Simulation summary

compound; case; theory; remark; result
surface step SiH₄* + Br* → SiH₃* + HBr* on an Mo(110) slab carrying 6.2 preadsorbed Br atoms per nm²; 1.12 nm² surface supercell; harmonic transition-state theory on r²SCAN+rVV10//rev-vdW-DF2; "the same calculation in rev-vdW-DF2 missed its lab check on clean surfaces' barriers; an adsorbed state may be short-lived; it may split as it lands; the barrier may be too high, as the path starts above the reactants' lowest state; only an estimate, as no saddle converged; further bonds break past the saddle"; "lg(kf/s⁻¹) at 200 °C, site-normalised, unit coverages -9.2; lg(kf/s⁻¹) at 300 °C, site-normalised, unit coverages -4.9; lg(kf/s⁻¹) at 400 °C, site-normalised, unit coverages -1.9"
bond scission of adsorbed CH₂C(O)CHC(CH₂)O that gives CH₂C(O)CHC(CH)O* and H* on rhodium (211); -; harmonic transition-state theory on r²SCAN+rVV10//rev-vdW-DF2; "the same calculation in rev-vdW-DF2 missed its lab check on barriers; the slab's lower magnetic state isn't used"; "log₁₀ of the forward rate constant kf (s⁻¹) at 200 °C 8.4; log₁₀ of the forward rate constant kf (s⁻¹) at 300 °C 9.3; log₁₀ of the forward rate constant kf (s⁻¹) at 400 °C 9.8; 300 °C reverse rate constant per site at unit coverages, log10(k/s⁻¹) 6.6"
Cl atom transfer from adsorbed SiH₃Cl to the Si-terminated NbSi₂(10-12) surface, leaving SiH₃*; -; harmonic transition-state theory on RPBE//rev-vdW-DF2; -; "log₁₀ of the forward rate constant kf (s⁻¹) at 200 °C 10.0; log₁₀ of the forward rate constant kf (s⁻¹) at 300 °C 10.4; log₁₀ of the forward rate constant kf (s⁻¹) at 400 °C 10.7; 300 °C reverse rate constant per site at unit coverages, log10(k/s⁻¹) 6.0; log10 of the probability of reaction per surface impingement from the gas at 300 °C -4.5"
the reaction Ru(Me-amd)* + H* → Ru* + HMe-amd* on Ru(10-11); HMe-amd: N,N'-dimethylacetamidine, Me-amd: N,N'-dimethylacetamidinate; harmonic transition-state theory on RPBE//rev-vdW-DF2; "the saddle is only one stage's, and another may be higher; DFT didn't follow the whole path"; "lg(kf/s⁻¹) at 200 °C, site-normalised, unit coverages -4.1; lg(kf/s⁻¹) at 300 °C, site-normalised, unit coverages -1.0; lg(kf/s⁻¹) at 400 °C, site-normalised, unit coverages 1.1; 300 °C reverse rate constant per site at unit coverages, log10(k/s⁻¹) -0.5"